Simulation summary

* isolated neutral O–Hg diatomic system, lowest electronic state found, relative to the separated-atom limit: scalar-relativistic MP2 (remark: not checked against measurements) interaction energy (1.8 Å apart) -0.298 eV, interaction energy (2 Å apart) -0.056 eV
* isolated neutral V–Cd diatomic system, lowest electronic state found, relative to the separated-atom limit: scalar-relativistic PBE0 (remark: not checked against measurements) interaction energy (1.2 Å apart) 62.18 eV, interaction energy (1.3 Å apart) 41.89 eV, interaction energy (1.4 Å apart) 28.23 eV, interaction energy (1.5 Å apart) 19.15 eV, interaction energy (1.6 Å apart) 13.07 eV, interaction energy (1.8 Å apart) 6.107 eV
* isolated neutral N–Co diatomic system, lowest electronic state found, relative to the separated-atom limit: scalar-relativistic ωB97M-V (remark: not checked against measurements) interaction energy (0.125 Å apart) 9228.1 eV, interaction energy (0.15 Å apart) 6692.6 eV, interaction energy (0.2 Å apart) 3803.5 eV, interaction energy (0.25 Å apart) 2341.5 eV, interaction energy (0.3 Å apart) 1543.0 eV, interaction energy (0.35 Å apart) 1071.8 eV
* an isolated pair of neutral Pd and Re atoms, lowest electronic state found, relative to the separate atoms: scalar-relativistic ωB97M-V (remark: not checked against measurements) interaction energy (0.4 Å apart) 7759.3 eV, interaction energy (0.45 Å apart) 5364.5 eV, interaction energy (0.5 Å apart) 3794.3 eV, interaction energy (0.6 Å apart) 2049.2 eV, interaction energy (0.7 Å apart) 1172.9 eV, interaction energy (0.8 Å apart) 682.6 eV
* isolated neutral Si–Tc diatomic system, lowest electronic state found, relative to the separated-atom limit: scalar-relativistic r2SCAN (remark: not checked against measurements) interaction energy (0.5 Å apart) 1140.6 eV, interaction energy (0.6 Å apart) 647.7 eV, interaction energy (0.7 Å apart) 396.7 eV, interaction energy (0.8 Å apart) 251.5 eV
* an isolated pair of neutral H and He atoms, lowest electronic state found, relative to the separate atoms: scalar-relativistic PBE0 (remark: not checked against measurements) interaction energy (0.6 Å apart) 6.160 eV, interaction energy (0.7 Å apart) 4.462 eV, interaction energy (0.8 Å apart) 3.320 eV, interaction energy (0.9 Å apart) 2.497 eV, interaction energy (1 Å apart) 1.884 eV, interaction energy (1.1 Å apart) 1.420 eV
* isolated neutral V–W diatomic system, lowest electronic state found, relative to the separated-atom limit: scalar-relativistic CCSD(T) (remark: not checked against measurements; lacks spin-orbit coupling, which matters here; less sure, as one determinant describes the pair poorly) interaction energy (1.8 Å apart) -2.318 eV, interaction energy (2 Å apart) -2.600 eV
* an isolated pair of neutral Cl atoms, lowest electronic state found, relative to the separate atoms: scalar-relativistic LDA (remark: not checked against measurements) interaction energy (1.6 Å apart) -0.712 eV, interaction energy (1.8 Å apart) -3.147 eV, interaction energy (2 Å apart) -3.598 eV
* an isolated pair of neutral Co and Au atoms, lowest electronic state found, relative to the separate atoms: scalar-relativistic CCSD(T) (remark: not checked against measurements) interaction energy (0.35 Å apart) 7592.4 eV, interaction energy (0.9 Å apart) 262.0 eV, interaction energy (1 Å apart) 162.3 eV, interaction energy (1.1 Å apart) 102.8 eV, interaction energy (1.2 Å apart) 65.69 eV, interaction energy (1.3 Å apart) 41.99 eV
* isolated neutral Ar–K diatomic system, lowest electronic state found, relative to the separated-atom limit: scalar-relativistic PBE0 (remark: not checked against measurements) interaction energy (0.45 Å apart) 1071.0 eV, interaction energy (0.5 Å apart) 812.2 eV, interaction energy (0.6 Å apart) 500.7 eV, interaction energy (0.7 Å apart) 330.8 eV, interaction energy (0.8 Å apart) 218.1 eV, interaction energy (0.9 Å apart) 142.6 eV
* isolated neutral Li–Cl diatomic system, lowest electronic state found, relative to the separated-atom limit: scalar-relativistic LDA (remark: not checked against measurements) interaction energy (1.2 Å apart) 5.477 eV, interaction energy (1.3 Å apart) 1.619 eV, interaction energy (1.4 Å apart) -1.023 eV, interaction energy (1.5 Å apart) -2.781 eV
* isolated neutral Ca–Bi diatomic system, lowest electronic state found, relative to the separated-atom limit: scalar-relativistic LDA (remark: not checked against measurements; lacks spin-orbit coupling, which matters here) interaction energy (1.8 Å apart) 8.621 eV, interaction energy (2 Å apart) 3.146 eV, interaction energy (2.2 Å apart) 0.494 eV, interaction energy (2.4 Å apart) -0.879 eV, interaction energy (2.6 Å apart) -1.599 eV